Computed values

Task: estimate the HSE06+D3(BJ) result for I8BrCl3 [P1, triclinic] ((100)-plane biaxial strain: -2.25%).
Answer: V/N 37.3 Å³ per atom